monoclinic GaB26As27 in C2, No. 5
functional: r2SCAN
calculated energy gap: 1.32 eV